First-principles data

crystal & space group & case & theory & remark & result \\
\hline
intermetallic PdAuSn$_8$(100) & C222, no. 21 & 9.9 Å thin film & DFT-PBE & - & mean nearest-neighbour (NN) spacing 2.771 angstrom; distance between the top and bottom atomic planes of the slab 8.991 angstrom; separation of the closest pair of atoms 2.711 angstrom \\
LuVS6 & Pm & sheet, 1 layer & PBE+D3(BJ) & - & mean nearest-neighbour (NN) spacing 2.274 angstrom; out-of-plane distance between the outermost atoms 6.181 angstrom; a-axis length 3.348 angstrom; length of lattice vector b 5.023 angstrom \\
TaSi2 & I4/mmm & (001) surface, 8.2 Å film & DFT-PBEsol & - & mean nearest-neighbour (NN) spacing 2.542 angstrom; distance between the top and bottom atomic planes of the slab 6.329 angstrom; separation of the closest pair of atoms 2.529 angstrom \\
hcp cobalt(0001) & - & 18.1 Å thin film & DFT-PBE & - & mean nearest-neighbour (NN) spacing 2.448 angstrom; distance between the top and bottom atomic planes of the slab 16.04 angstrom; separation of the closest pair of atoms 2.425 angstrom \\
Cu3Au-type MnNi$_3$(111) & - & 4.0 Å thin film & DFT-PBEsol & - & mean nearest-neighbour (NN) spacing 2.422 angstrom; distance between the top and bottom atomic planes of the slab 2.204 angstrom; separation of the closest pair of atoms 2.401 angstrom \\
molybdenum cobalt sulfide Mo$_2$CoS$_4$ & C2/m, no. 12 & (001) slab, 10.8 Å thin film & DFT-PBE & - & mean nearest-neighbour (NN) spacing 2.271 angstrom; distance between the top and bottom atomic planes of the slab 10.46 angstrom; separation of the closest pair of atoms 2.108 angstrom \\
fcc copper(311) & - & 9.7 Å thin film & DFT-PBEsol & - & mean nearest-neighbour (NN) spacing 2.466 angstrom; distance between the top and bottom atomic planes of the slab 8.420 angstrom; separation of the closest pair of atoms 2.448 angstrom \\
tetragonal tin monoxide & - & two-dimensional crystal, number of layers: 1 & PBE+D3(BJ) & - & mean nearest-neighbour (NN) spacing 2.241 angstrom; out-of-plane distance between the outermost atoms 2.368 angstrom; a-axis length 3.804 angstrom \\
copper(II) selenide & P4/nmm, no. 129 & two-dimensional crystal, layer count 2 & PBE+D3(BJ) & - & mean nearest-neighbour (NN) spacing 2.426 angstrom; out-of-plane distance between the outermost atoms 8.548 angstrom; average interlayer spacing 5.362 angstrom \\
WRuO4 & Cmmm & (010) surface, 10.3 Å film & DFT-PBEsol & - & mean nearest-neighbour (NN) spacing 1.942 angstrom; distance between the top and bottom atomic planes of the slab 9.552 angstrom; separation of the closest pair of atoms 1.923 angstrom \\
ordered HfS$_{0.5}$SeTe$_{0.5}$ & Pm, no. 6 & two-dimensional crystal, number of layers: 1 & PBE+D3(BJ) & - & mean nearest-neighbour (NN) spacing 2.639 angstrom; out-of-plane distance between the outermost atoms 3.485 angstrom; a-axis length 3.741 angstrom; length of lattice vector b 6.478 angstrom \\
CdSiN$_2$(11$\bar{2}$0) & R3m, no. 160 & 7.9 Å thin film & DFT-PBE & - & mean nearest-neighbour (NN) spacing 1.833 angstrom; distance between the top and bottom atomic planes of the slab 7.375 angstrom; separation of the closest pair of atoms 1.650 angstrom \\
intermetallic TiAg$_3$(111) & Pm$\bar{3}$m, no. 221 & 4.7 Å thin film & DFT-PBEsol & - & mean nearest-neighbour (NN) spacing 2.691 angstrom; distance between the top and bottom atomic planes of the slab 2.643 angstrom; separation of the closest pair of atoms 2.691 angstrom \\
C11b molybdenum disilicide(001) & - & 3.9 Å thin film & DFT (LDA) & - & mean nearest-neighbour (NN) spacing 2.463 angstrom; distance between the top and bottom atomic planes of the slab 2.419 angstrom; separation of the closest pair of atoms 2.419 angstrom \\
cerium iron cobalt phosphide CeFeCoP$_2$ & I$\bar{4}$m2, no. 119 & (100) slab, 3.7 Å thin film & DFT-PBE & doubtful & mean nearest-neighbour (NN) spacing 2.247 angstrom; distance between the top and bottom atomic planes of the slab 4.558 angstrom; separation of the closest pair of atoms 2.126 angstrom \\
TaSiC$_2$(10$\bar{1}$0) & P6$_3$mc, no. 186 & 11.1 Å thin film & DFT-PBE & - & mean nearest-neighbour (NN) spacing 1.931 angstrom; distance between the top and bottom atomic planes of the slab 10.49 angstrom; separation of the closest pair of atoms 1.810 angstrom \\
hafnium zirconium vanadium telluride HfZrVTe$_6$ & Cm, no. 8 & two-dimensional crystal, number of layers: 1 & PBE+D3(BJ) & - & mean nearest-neighbour (NN) spacing 2.803 angstrom; out-of-plane distance between the outermost atoms 3.694 angstrom; a-axis length 3.778 angstrom; length of lattice vector b 19.63 angstrom \\
MnCoSi & Pnma & (001) surface, 10.2 Å film & DFT-PBEsol & - & mean nearest-neighbour (NN) spacing 2.296 angstrom; distance between the top and bottom atomic planes of the slab 8.976 angstrom; separation of the closest pair of atoms 2.206 angstrom \\
Si$_2$CGe(11$\bar{2}$0) & R3m, no. 160 & 8.5 Å thin film & DFT-PBEsol & - & mean nearest-neighbour (NN) spacing 2.065 angstrom; distance between the top and bottom atomic planes of the slab 8.610 angstrom; separation of the closest pair of atoms 1.783 angstrom \\
indium nitride & - & thin (110)-oriented layer, ~11 Å thick, outermost In replaced by B & DFT-PBEsol & - & mean nearest-neighbour (NN) spacing 1.849 angstrom; out-of-plane distance between the outermost atoms 7.625 angstrom; first-neighbor distance from a substitutional site to the film's host atoms 1.418 angstrom \\
FeCoN & Pmn21 & (100) surface, 5.6 Å film & DFT-PBE & - & mean nearest-neighbour (NN) spacing 1.841 angstrom; distance between the top and bottom atomic planes of the slab 4.219 angstrom; separation of the closest pair of atoms 1.781 angstrom \\
α-molybdenum diboride(11$\bar{2}$0) & P6/mmm, no. 191 & 7.5 Å thin film & DFT-r2SCAN & - & mean nearest-neighbour (NN) spacing 1.938 angstrom; distance between the top and bottom atomic planes of the slab 6.155 angstrom; separation of the closest pair of atoms 1.683 angstrom \\
ordered ZnS$_{0.75}$Se$_{0.25}$(11$\bar{2}$0) & P3m1, no. 156 & 3.8 Å thin film & DFT (LDA) & - & mean nearest-neighbour (NN) spacing 2.233 angstrom; distance between the top and bottom atomic planes of the slab 2.519 angstrom; separation of the closest pair of atoms 2.215 angstrom \\
L10 MgIn(110) & - & 13.7 Å thin film & DFT-PBEsol & - & mean nearest-neighbour (NN) spacing 3.147 angstrom; distance between the top and bottom atomic planes of the slab 11.60 angstrom; separation of the closest pair of atoms 3.147 angstrom \\